DFT results

HSE06 on r2SCAN geometries gives an In atom (bonded to 5 O; to 6 O without the defect; 2.65 Å from the defect) at an O vacancy (charge +2; the missing O was bonded to 3 In and 1 Zn; nearest metals In at 2.4 Å, In at 2.6 Å, Zn at 2.8 Å, In at 3.2 Å and Zn at 3.3 Å) in amorphous InGaZnO₄ with a low mass density of 5.24 g cm⁻³ (remark: such values missed their lab check, which had only other elements; a learned potential made the glass; includes a lasting rearrangement of the glass) a ¹¹⁵In quadrupolar coupling constant C_Q of 350 MHz.